| Crystal | Symmetry | Case | Method | Remark | Result |
|---|---|---|---|---|---|
| β-GaN | - | Rh dopant on a Ga site, sublattice concentration 1/16 | r²SCAN+rVV10 | - | total magnetic moment per cell 2 Bohr magnetons; maximum local spin moment 1.084 Bohr magnetons |
| Al5In3P8 | R3m | neutral interstitial Al, periodic cell with 48 atoms | TM | doubtful | total magnetic moment per cell 0.135 Bohr magnetons; maximum local spin moment 0.004 Bohr magnetons |
| CaMn3V4O12 | Im-3 | Fe substituting for V, 1 in 8 | hybrid DFT (HSE06) | - | total magnetic moment per cell 41 Bohr magnetons; maximum local spin moment 4.169 Bohr magnetons |
| SnSrS3 | R-3 | vanadium dopant on a Sn site, sublattice concentration 1/6 | DFT (LDA) | - | total magnetic moment per cell 0.966 Bohr magnetons; maximum local spin moment 0.856 Bohr magnetons |
| SnVNbTi | F-43m | neutral antisite Nb on the Ti sublattice, periodic cell with 32 atoms | BEEF-vdW | doubtful: the moment doesn't fit the electron count, so bands are partly filled on this k-mesh | total magnetic moment per cell 1.331 Bohr magnetons; maximum local spin moment 1.166 Bohr magnetons |
| HfMnAs2O8 | I-4m2 | neutral As vacancy (site 1 of 2), periodic cell with 36 atoms | mTASK | not the ground state | total magnetic moment per cell 10 Bohr magnetons; maximum local spin moment 4.456 Bohr magnetons |
| AlRbC2O6 | R-3 | Cd dopant on an Al site, sublattice concentration 1/4 | DFT-PBEsol | - | total magnetic moment per cell 1 Bohr magnetons; maximum local spin moment 0.057 Bohr magnetons |
| Ga4Se3S | C2/m | P dopant on a S site, sublattice concentration 1/4 | r²SCAN+D4 | doubtful: the moment doesn't fit the electron count, so bands are partly filled on this k-mesh | total magnetic moment per cell 0.562 Bohr magnetons; maximum local spin moment 0.137 Bohr magnetons |
| Ca2Cs2PAs | P4mm | Na dopant on a Ca site, sublattice concentration 1/8 | optB88-vdW | - | total magnetic moment per cell 1 Bohr magnetons; maximum local spin moment 0.084 Bohr magnetons |
| Sr3Sn2O7 | Cmcm | K substituting for Sr (5-fold site), 1 in 12 | r²SCAN+D3(BJ) | - | total magnetic moment per cell 1 Bohr magnetons; maximum local spin moment 0.105 Bohr magnetons |
| CoTeBr | C2/m | neutral antisite Co on the Te sublattice, periodic cell with 36 atoms | vdW-DF | - | total magnetic moment per cell 4.98 Bohr magnetons; maximum local spin moment 2.213 Bohr magnetons |
| Ti2LaKO6 | Imm2 | P dopant on an O site (site 2 of 3), sublattice concentration 1/24 | BEEF-vdW | - | total magnetic moment per cell 1 Bohr magnetons; maximum local spin moment 0.357 Bohr magnetons |
| Zn3HgSe2Te2 | R3m | As dopant on a Se site (next to 1 Hg and 3 Zn), 12.5% As doping | DFT-PBEsol | doubtful: the moment doesn't fit the electron count, so bands are partly filled on this k-mesh | total magnetic moment per cell 0.549 Bohr magnetons; maximum local spin moment 0.072 Bohr magnetons |
| α-TeO2 | P4_12_12 | Cr dopant on a Te site, sublattice concentration 1/8 | DFT-PBEsol | - | total magnetic moment per cell 2 Bohr magnetons |
| AuCsI4O12 | C2 | N dopant on an O site (site 3 of 6), 8.33% N doping | DFT-PBEsol | - | total magnetic moment per cell 1 Bohr magnetons; maximum local spin moment 0.619 Bohr magnetons |
| CrPO4F | C2/c | Cl substituting for O (site 1 of 2), 1 in 16 | LDA+U | - | total magnetic moment per cell 9 Bohr magnetons; maximum local spin moment 2.438 Bohr magnetons |
| Sc2BaO4 | I4_1/amd | Pb dopant on a Sc site, sublattice concentration 1/8 | hybrid DFT (HSE06) | doubtful | total magnetic moment per cell 0.000 Bohr magnetons; maximum local spin moment 0.000 Bohr magnetons |
| CdP2 | Pna2_1 | Fe dopant on a Cd site, 25% Fe doping | DFT (r2SCAN) | - | total magnetic moment per cell 4 Bohr magnetons; maximum local spin moment 3.257 Bohr magnetons |
| Zn2Cd4Se5Te | Cm | neutral Zn vacancy (next to 2 Se and 2 Te), periodic cell with 36 atoms | hybrid DFT (HSE06) | doubtful | total magnetic moment per cell 2 Bohr magnetons |
| Ge7Si | Pm | neutral Ge vacancy (site 2 of 7), periodic cell with 32 atoms | DFT-PBEsol | doubtful | total magnetic moment per cell 0.466 Bohr magnetons; maximum local spin moment 0.092 Bohr magnetons |
| Ru2CaBa3O9 | P6_3/mmc | neutral interstitial Ca, periodic cell with 30 atoms | N12 | not the ground state; doubtful: the moment doesn't fit the electron count, so bands are partly filled on this k-mesh | total magnetic moment per cell 0.900 Bohr magnetons; maximum local spin moment 1.232 Bohr magnetons |
| cubic FeSrO3 | - | Cu dopant on a Fe site, sublattice concentration 1/8 | hybrid DFT (HSE06) | doubtful | total magnetic moment per cell 25 Bohr magnetons; maximum local spin moment 3.672 Bohr magnetons |
| Ti2Mo2S7Te | P3m1 | Zr substituting for Ti (3-fold site), 1 in 8 | HSE12s | - | total magnetic moment per cell 3.308 Bohr magnetons; maximum local spin moment 0.656 Bohr magnetons |
| Zn4STe3 | P3m1 | Bi dopant on a Te site (site 2 of 3), sublattice concentration 1/12 | AM05 | doubtful: the moment doesn't fit the electron count, so bands are partly filled on this k-mesh | total magnetic moment per cell 0.550 Bohr magnetons; maximum local spin moment 0.232 Bohr magnetons |